Calculated properties

orthorhombic barium scandium oxide Ba₅Sc₆O₁₄ [Cmc2₁] by r2SCAN → static dielectric constant κ 13.0
wolframite-type manganese molybdate by r²SCAN+U, with HSE06's ε∞ → static dielectric constant κ 16.8; vs expt.: MnMoO4 (C2/m): static permittivity 8.5 (ceramic, microwave frequency)
zircon-type lutetium orthovanadate [I4₁/amd] by HSE06 → static dielectric constant κ 11.8
orthorhombic calcium molybdenum oxide CaMoO₃ [Pnma] by r²SCAN+U, with HSE06's ε∞ → static dielectric constant κ 23.2
beta-tantalum oxynitride [P2₁/c] by HSE06 → static dielectric constant κ 23.5
spinel zinc indate by r2SCAN → static dielectric constant κ 10.6
CaLu2O4 [Pnma] by r2SCAN → static dielectric constant κ 27.2
orthorhombic Fr₃As₂Cl₉ [Pnma] by r²SCAN+rVV10 → static dielectric constant κ 16.9